antimony in GaN was studied in VASP (PBE), where its level position in the gap, E_t − E_VBM equals 0.7222 eV, its capture barrier for holes equals 0.221 eV, its luminescence energy E_lum equals 2.31 eV and its radiative electron-capture coefficient C_n equals 2.98 10⁻¹³ cm³/s.

C in 10 nm of Ga20In16N36 was studied in VASP (PBE+U), where its level position in the gap, E_t − E_VBM equals 0.8119 eV, its classical barrier for electron capture equals 0.380 eV, its base-10 logarithm of the SRH lifetime τ_SRH equals -5.70 s and its internal quantum efficiency under 1000 A/cm² injection equals 47.1 %.